First-principles data

Calculations on vacancy-mediated Os diffusion in TiSi2 [#63] (on Ti's site, paired with a vacancy of Ti, axes a < c < b) with DFT-r2SCAN (remark: not checked against measurements; an upper bound; activation energies built on it missed their lab check) yield an E_m along [100] of 4.33 eV, an upper bound on the migration barrier within the (010) plane of 4.92 eV, an upper-bound activation energy for migration in three dimensions of 6.41 eV and a highest transition-state energy among the impurity hops, referenced to the ground-state impurity–vacancy complex of 3.81 eV.

With binary-encounter-Bethe (BEB) theory on G0W0 levels//ωB97X-D3(BJ), we obtain for gaseous SiCl(OMe) (name: chloro(methoxo)silicon) (remark: not checked against measurements) a k_ion (Maxwellian electrons, k_BT = 2 eV) of 2.8e-16 m³/s, a k_ion (Maxwellian electrons, k_BT = 3 eV) of 2.3e-15 m³/s, a k_ion (Maxwellian electrons, k_BT = 5 eV) of 1.5e-14 m³/s and a k_ion (Maxwellian electrons, k_BT = 10 eV) of 8e-14 m³/s.

With ωB97M-V/C-PCM//B3LYP-D4, we obtain for the aqueous cleavage of the B-O bond of B(OH)2-OSi(OH)3 (a cluster model of borosilicate glass) by H3PO4 (no further explicit waters, etchant at 1 mol/L, associative path) (remark: this method missed its lab check) a Gibbs free energy of activation ΔG‡ at 25 °C for the greatest climb from the reactants or any previously reached minimum of 50.2 kJ mol⁻¹ and a per-bond log10 TST rate (rate in s⁻¹) for 1 M etchant at T = 25 °C of 4.0.

With PBEsol ΔSCF on r2SCAN+rVV10 geometries, we obtain for a C atom (in C2H6Ga; bonded to 3 H and Ga; one of 2 alike) of the adsorbed product of the step GaMe3 → GaMe2* + Me* on pristine Co(0001) (coverage 1.19 per nm²) (remark: not checked against measurements; the product may have lower forms) a work-function-corrected C 1s BE shift (adsorbate-free surface Φ added) relative to C coordinated to 3 H and one Ga in trimethylgallium (TMG) vapor of -1.38 eV.

With r2SCAN + harmonic transition-state theory, we obtain for a near-interface Ge dangling-bond defect backed by one Ge and two Si at SiO2 on relaxed Si0.75Ge0.25(001) (0.9 Å into the Si0.75Ge0.25 from interface 1, total charge +1, reaction: Ge-H → bare Ge + H in a nearby bond) (remark: one path at one site in one model; the products have a lower arrangement; only H's modes are counted; no tunnelling; the same calculation in HSE06 missed its lab check) a H/D KIE for the reverse step at 125 °C of 2.0 and a H/D KIE for the reverse step at 400 °C of 1.6.

With DFT-PBEsol, we obtain for non-polar orthorhombic (Pbcn) HfO2 with La on 6.25% of the cation sites and compensating vacancies on 1.56% of the O sites, with the dopants filling adjacent cation planes in turn, normal to the polar phase's b axis (stress-free, Hf30La2O63 cell) (remark: not checked against measurements) an energy relative to the polar orthorhombic Pca2_1 phase of 64.5 meV per formula unit.

With r2SCAN+rVV10 on r2SCAN geometries, we obtain for an interstitial Ni in organosilicate glass (SiCOH) with CH2 making up a quarter of the inter-silicon bridges (Fermi level at mid-gap) (remark: not checked against measurements; the glass is a bond-switching model) a preferred charge state of 0.00 e.

With r2SCAN on HSE06 geometries, we obtain for the N_{O}–Al_{Y} pair in bixbyite Y2O3 (charge 0, spin 1/2, on the Y site with 6 O at a mean 2.28 Å, about C1 symmetry, nucleus: Y with 5 O at 2.23 to 2.34 Å and 1 N at 2.46 Å, 2.46 Å from the atom with the most spin) (remark: the isotropic part lacks core polarization) an A_iso(⁸⁹Y) of 7.26 MHz and an axial component b of the ⁸⁹Y hyperfine tensor (where A∥ = a + 2b) of -0.26 MHz.

With LAK on r2SCAN geometries, we obtain for an O atom (bonded to 1 In and 3 Ga at 1.81 to 2.28 Å) in amorphous In-Ga-Zn oxide (In:Ga:Zn = 2:3:1) (defect-free, quenched sample 8) (remark: such values missed their lab check; a learned potential made the glass) a ¹⁷O quadrupole coupling constant (C_Q) of -2.06 MHz.

Calculations on a bilayer of GaSe-type Ga2SSe (S-Ga-Ga-Se from the bottom) on GaSe sliding from AbbA BaaB to AbbA CbbC stacking (sites lettered from the bottom, anions in capitals, strained to a common lattice) with DFT (LDA) (remark: not checked against measurements) yield a peak interlayer shear stress (out of AbbA CbbC stacking) of 321 MPa.

With PBEsol on HSE06 geometries, we obtain for the Li_{i}–C_{O} pair in monoclinic HfO2 (charge 0, spin 1/2, on the O site with 4 Hf at a mean 2.20 Å, about C1 symmetry, nucleus: O with 3 Hf at 2.04 to 2.15 Å, 2.9 Å from the atom with the most spin) an isotropic part of the ¹⁷O hyperfine tensor of -7.50 MHz, an anisotropic ¹⁷O hyperfine coupling constant b (A∥ = a + 2b) of -5.13 MHz and a site spin magnetisation (Voronoi-cell integration) of 0.035 electrons.

With ωB97M-V//r2SCAN+rVV10, we obtain for the reaction H2(g) + Cl* → H* + HCl(g) (exchange with a surface group; the molecule's H atom bonds to the surface group's Cl atom, and the rest of the molecule stays on the surface) at a surface Ga atom on otherwise clean GaAs(111)A-2×2 (a neighbouring As bears H, 1.66 nm² cell) (remark: not checked against measurements) a reaction barrier, largest energy increase from a minimum to a saddle of 1.16 eV, an apparent barrier referenced to separated reactants of 1.06 eV, a reverse activation energy from an intermediate of 0.68 eV and an effective energy barrier including the desorption step (largest climb from any state to any later state) of 1.27 eV.

With r2SCAN on HSE06 geometries, we obtain for S on N's site next to a vacancy of N in wurtzite AlN [P63mc] (charge -1, spin 1/2, about C1 symmetry, nucleus: N with 4 Al at 1.86 to 1.97 Å, 1.97 Å from the atom with the most spin) a ¹⁴N quadrupole coupling constant e²qQ/h of -0.27 MHz and a site spin magnetisation (Voronoi-cell integration) of 0.063 electrons.

Calculations on the reaction TiCl4 → TiCl3* + Cl* (dissociative adsorption) on bare p(2×2) reconstruction of Ge(100), dimers buckled (1.28 nm² cell) with r2SCAN+rVV10 yield a ZPE shift of the initial-state adsorption energy (before reaction) of 0.02 eV and a difference in zero-point energy between the product and the separated reactants (product minus reactants) of 0.02 eV.

Calculations on gaseous SiH(NMe2)3 (name: tris(dimethylamino)silane (3DMAS)) with binary-encounter-Bethe (BEB) theory on G0W0 levels//ωB97X-D3(BJ) (remark: not checked against measurements) yield a total EI cross section (70 eV) of 29.7 Å², a total EI cross section (100 eV) of 28.7 Å², a total EI cross section (200 eV) of 22.6 Å², a total EI cross section (500 eV) of 13.1 Å² and a total EI cross section (1000 eV) of 7.93 Å².

Calculations on the Ti_{i} defect in ordered AlSb0.125As0.875 [#216] (an ordered alloy, with the pure elements as reservoirs) with rev-vdW-DF2 with HSE06 band edges (remark: a lower state may be missing; not checked against measurements) yield an E_form (E_F at midgap) of 1.40 eV and a lowest-formation-energy charge state at midgap of 1 e.

With HSE06 on r2SCAN geometries, we obtain for an H atom (neighbours Zn at 1.69 Å (which has 3 O), Zn at 1.72 Å (3 O); nearest O at 2.87 and 2.95 Å) at an O vacancy holding one H (charge +1; as H on metal; the missing O was bonded to 1 In and 3 Zn; nearest metals Zn at 2.0 Å, Zn at 2.2 Å, In at 2.6 Å, Zn at 2.7 Å and Zn at 3.2 Å) in In-Zn-O in the amorphous phase (In:Zn at. ratio 1:5) (remark: such values missed their lab check, which had only other elements; a learned potential made the glass) a C_Q (e²qQ/h) of ²H of 0.050 MHz and a quadrupolar asymmetry of 0.61.

With DFT-r2SCAN, we obtain for the Cl_{O} defect in β-Ga2O3 [#12] (charge +1, at a 3-fold site of O, Cs symmetry, atom: the defect's Cl, with 3 Ga and 2 O as neighbours) an Einstein frequency along the stiffest axis (all other atoms fixed) of 344 cm-1, a ν̃_E (intermediate-stiffness axis, all other atoms fixed) of 260 cm-1 and a lowest vibrational wavenumber from the single-atom partial Hessian (all other atoms frozen) of 237 cm-1.

Calculations on Sr/Ta-codoped ZrO2 in the antipolar Pbca phase, 6.25 cation% Sr and 12.5 cation% Ta (stress-free, one quasi-random Zr26Ta4Sr2O64 cell) with DFT-PBEsol (remark: not checked against measurements) yield an energy relative to the polar orthorhombic Pca2_1 phase of -8.1 meV per formula unit.

With LAK on r2SCAN geometries, we obtain for an O atom (bonded to 1 In and 2 Ga; 3.54 Å from the defect) at an O vacancy with one H 4.3 Å away (charge -1; as H on metal; the missing O was bonded to 1 In and 2 Ga; the metals nearest to the vacant site are Ga at 1.6 Å, Ga at 1.7 Å, In at 1.8 Å, Ga at 2.7 Å and Ga at 4.2 Å) in In-Ga-O in the amorphous phase (In:Ga at. ratio 1:1) (remark: such values missed their lab check; a learned potential made the glass; metals trap two of the electrons, and in HSE06 such forms are almost never as stable as charge +1) a ¹⁷O quadrupole coupling constant (C_Q) of 5.38 MHz.

Calculations on initially bare rutile TiO2(110), after replacing 2.6 O per nm² by S (1.15 nm² cell) with HSE06//r2SCAN+rVV10 (remark: sensitive to the slab's thickness) yield a vacuum level offset between the modified and unmodified surfaces (modified minus unmodified), referenced to the bulk-like region of the slab of 0.30 eV.

Calculations on solid Cu(C14H28N3OS)2 (C14H28N3OS has SMILES CC(C)N(C(=O)N=C([S-])N(C(C)C)C(C)C)C(C)C) (molecular crystal, space group P-1, 1 formula unit per primitive cell) with PBE0-D4//rev-vdW-DF2 (remark: the same calculation in rev-vdW-DF2 missed its lab check on differences between like compounds; melting and decomposition are ignored; this method overstates metal-organics' vapor pressures, on average over tenfold; a very soft mode may overstate the entropy and pressure) yield a decimal logarithm of the saturated vapour pressure in Pa at 25 °C of -8.4, a decimal logarithm of the saturated vapour pressure in Pa at 225 °C of 3.6, a decimal logarithm of the saturated vapour pressure in Pa at 275 °C of 5.2, a decimal logarithm of the saturated vapour pressure in Pa at 325 °C of 6.5 and a sublimation point at 1 Torr of 460 K.

With DFT-r2SCAN, we obtain for the 30 In atoms in amorphous In-Ga-Zn oxide (In:Ga:Zn = 5:1:6) (defect-free, quenched sample 5) (remark: not checked against measurements; a learned potential made the glass) an initial-state In 1s XPS shift (std. dev. over atoms) of 0.26 eV, a minimum initial-state In 1s binding energy shift relative to the mean of -0.58 eV and a ΔBE_max(In 1s) (initial-state approximation, referenced to the site average) of 0.44 eV.

Calculations on the v_{Mg}–Na_{Mg} pair in MgO [#225] (charge +1, spin 2, about C2v symmetry, nucleus: O with 5 Mg at 2.06 to 2.09 Å, 3.04 Å from the atom with the most spin, mean of 2 alike) with r2SCAN on HSE06 geometries (remark: in a test radical the isotropic part was over 25% off the all-electron value) yield an isotropic part of the ¹⁷O hyperfine tensor of -7.95 MHz and an anisotropic ¹⁷O hyperfine coupling constant b (A∥ = a + 2b) of -6.05 MHz.